DFT results

| Formula | Symmetry | Case | Functional | Remark | Result |
|---|---|---|---|---|---|
| Mn2Co5RhAl8 | I4/mmm | - | PBEsol | - | average volume per atom 11.8 Å³ per atom |
| RbIn$_{5}$S$_{8}$ | C2/m | substitutional arsenic on the sulfur site (As$_{S}$) (site 2 of 4), 12.5% As | LDA | doubtful | M$_{tot}$ per cell 0.332 Bohr magnetons; largest on-site spin moment 0.098 Bohr magnetons |
| MgWPt$_{2}$ | P4/mmm | neutral platinum-on-magnesium antisite (Pt$_{Mg}$), 32-atom cell | MS0 | - | near-Fermi-level density of states (DOS, window half-width ≈ 0.4 eV) 0.470 states/eV per atom |
| RuPd2O6 | P-31m | - | r2SCAN+rVV10 | - | near-Fermi-level density of states (DOS, window half-width ≈ 0.4 eV) 0.367 states/eV per atom; spin polarization near the Fermi level -95.13 %; largest on-site spin moment 1.283 Bohr magnetons |
| CdZn$_{2}$O$_{3}$ | Pm | - | HSE06 | - | calculated maximum bandgap in the neighbourhood of the Fermi energy 1.713 eV; calculated occupied-unoccupied gap 1.713 eV |
| (101)-oriented Zr$_{2}$Sn surface | I4/mcm | 8.7 Å film | HSE06 | - | calculated E$_{gap}$ 0.00 eV |
| AuSe$_{6}$Br$_{2}$ | P-1 | neutral selenium-on-bromine antisite (Se$_{Br}$), 27-atom cell, from the pure elements | r2SCAN | doubtful: it includes the strain energy of another functional's geometry | formation enthalpy 0.71 eV |
| Pb$_{4}$SnSe$_{5}$ | C2/m | - | N12 | doubtful: the gap is so narrow that the bands may be inverted | average electron effective mass 0.11 m0 |
| NiCu3 | P-6m2 | - | LDA | - | near-Fermi-level density of states (DOS, window half-width ≈ 0.2 eV) 0.527 states/eV per atom; average v$_{F}$ 5.347 10⁵ m/s; largest on-site spin moment 0.000 Bohr magnetons |
| Nb4W3 | - | (0001) film, about 13 Å thick ({111} on the underlying cubic axes), with Mo for the outermost W | r2SCAN | - | work function Φ 4.05 eV |
| Pb$_{5}$Sn$_{3}$SeTe$_{7}$ | Cm | - | r2SCAN | - | calculated maximum bandgap in the neighbourhood of the Fermi energy 0.640 eV; calculated occupied-unoccupied gap 0.640 eV |
| (110)-oriented Ti$_{3}$IrO surface | Cmcm | 11.4 Å film | r2SCAN | - | near-Fermi-level density of states (DOS, window half-width ≈ 0.4 eV) 0.774 states/eV per atom |
| MnFeCoNi | I-4m2 | - | MEAM (force field) | - | average volume per atom 11.5 Å³ per atom |
| Rh$_{7}$Sn | Fm-3m | substitutional lead on the tin site (Pb$_{Sn}$), 1 in 4 | r2SCAN+SOC | - | near-Fermi-level density of states (DOS, window half-width ≈ 0.4 eV) 1.056 states/eV per atom |
| Sr$_{2}$CuO$_{2}$Br | R-3m | substitutional tellurium on the bromine site (Te$_{Br}$), 1 in 4 | r2SCAN | - | M$_{tot}$ per cell 1 Bohr magnetons; largest on-site spin moment 0.234 Bohr magnetons |
| (001)-oriented AuSn$_{4}$Sb surface | C2/c | 8.8 Å film | HISS | - | work function Φ 4.24 eV |
| Ir6NiGa5 | Immm | (001) surface, 6.4 Å film | PBEsol | - | mean nearest-neighbor separation 2.542 Å; distance between the top and bottom atomic planes of the slab 4.728 Å; shortest interatomic contact 2.475 Å |
| Pt$_{13}$Ni$_{3}$ | Amm2 | neutral nickel vacancy (V$_{Ni}$) (next to 1 Ni and 11 Pt), 32-atom cell, Ni-rich | r2SCAN | doubtful | formation enthalpy 1.16 eV |
| (11-20)-oriented CsCaSbBr$_{6}$ surface | P312 | 11.0 Å film | HSE06 | - | calculated E$_{gap}$ 3.59 eV |
| CsAgTeS$_{3}$ | P2$_{1}$/c | - | HSE06 | doubtful: it includes the strain energy of another functional's geometry | formation energy -0.48 eV atom⁻¹ |
| Cu$_{2}$ZnGa$_{2}$S$_{5}$ | Cm | - | rSCAN | - | photon energy at which the absorption coefficient reaches 10 μm⁻¹ 2.611 eV; reflectivity at 589 nm 24.21 %; refractive index at a wavelength of 589 nm 2.907; k at 589 nm 0.281; refractive index at a wavelength of 193 nm 2.666; k at 193 nm 1.758 |
| Sn4PtS3Se7 | Cm | sheet, 1 layer | SCAN+rVV10 | - | calculated E$_{gap}$ 1.20 eV |
| CaMgY2O8 | Cm | - | r2SCAN | - | formation energy -2.49 eV atom⁻¹ |
| bcc gold | - | substitutional yttrium (Y$_{Au}$), 1 in 32 | HISS | - | near-Fermi-level density of states (DOS, window half-width ≈ 0.4 eV) 0.211 states/eV per atom |